| Formula | Space group | System | Functional | Remark | Bulk modulus [GPa] |
|---|---|---|---|---|---|
| La2Ir3CuZn4 | P-4m2, no. 115 | - | PET-OMat-S (machine-learned potential) | - | 107 |
| Hf3Si4C7 | R3m, no. 160 | - | SevenNet-0 (machine-learned potential) | - | 192 |
| VMoP2 | P63/mmc | on the lattice of MnMoP2 | GGA-PBEsol | - | 247 |
| kotulskite (PdTe) | P63/mmc | - | GGA-PBEsol | - | 117 |
| Mg2Mo3O8 | C2/m, no. 12 | - | r²SCAN | - | 170 |
| Pb2RuTaO6 | P4/mmm, no. 123 | - | SevenNet-l3i5 (machine-learned potential) | - | 166 |
| Cu6AuSn | P-6m2, no. 187 | - | GGA-PBEsol | - | 150 |
| Mn5Ni6Al | Immm, no. 71 | - | MACE-MPA-0 (machine-learned potential) | - | 155 |
| TaW7 | Immm, no. 71 | - | PET-MAD-S 1.6 (machine-learned potential) | - | 222 |
| Zr3Mo3Ge2Si | P-62m, no. 189 | - | GGA-PBEsol | - | 182 |
| Nb4Ru3PtSi8 | I-42m, no. 121 | - | PET-OMat-S (machine-learned potential) | - | 158 |
| AgCu6Ge | P-6m2 | - | SevenNet-l3i5 (machine-learned potential) | - | 130 |
| alpha-Cs2CdI4 | P21/m | - | r²SCAN | - | 8 |
| MgY2Ag | Fm-3m, no. 225 | - | PET-OMat-S (machine-learned potential) | - | 50 |
| Ca3Ag3As2Sb | P-62m, no. 189 | - | r²SCAN | - | 64 |
| WMoRuIr5 | Pmm2, no. 25 | - | PET-OMAD-S (machine-learned potential) | - | 339 |
| Pb3SeTe2 | P-3m1, no. 164 | - | GGA-PBEsol | - | 48 |
| PtBr2 | Pa-3, no. 205 | - | LDA | doubtful: the cell is unstable against strain in DFT | 103 |
| Rb2LiAuH6 | I4/mmm, no. 139 | - | PET-MAD-S 1.6 (machine-learned potential) | - | 16 |
| Sc2NAs | R-3m, no. 166 | - | r²SCAN | - | 135 |
| YSc4N5 | R-3m, no. 166 | - | MACE-MPA-0 (machine-learned potential) | - | 181 |
| YbAu2 | Fd-3m, no. 227 | - | GGA-PBEsol | - | 103 |
| CsCoS2 | R3m, no. 160 | using the CsIrS2 cell parameters | GGA-PBEsol | - | 45 |
| Nb2Co3Zn2 | R-3m | spins ferromagnetic | GGA-PBEsol | - | 168 |
| Mg4IrPtIn2 | P-6m2 | - | MACE-MPA-0 (machine-learned potential) | - | 80 |
| Ba3NiN2O | P4/mmm, no. 123 | - | SevenNet-l3i5 (machine-learned potential) | - | 57 |
| Sr2Pt6Sn | C2/m | - | PET-OMat-S (machine-learned potential) | - | 118 |
| LaB2C | R-3m, no. 166 | - | MACE-MPA-0 (machine-learned potential) | - | 150 |
| TiPtSi2 | Pmmm | - | GGA-PBEsol | - | 177 |
| Sr6SnO8 | Fm-3m, no. 225 | - | N12 | - | 91 |
| TiNb5Al2 | P-4m2 | - | SevenNet-l3i5 (machine-learned potential) | - | 143 |
| K2SrZn2Se3S | P1 | P1 order with 44% unlike pairs | SevenNet-0 (machine-learned potential) | - | 23 |